PBEsol gives the (11-20) surface of Ru2CoNi3 (P3m1) (3.9 Å film) an average DOS within approximately ±0.2 eV of the Fermi level of 1.590 states/eV per atom, a spin polarization around the Fermi energy of -43.13 % and a largest atomic spin magnetic moment of 1.816 μB.

optB88-vdW predicts that a ZrNb2C3(010) slab (Immm) (4.5 Å film) has an electron work function of 3.5 eV.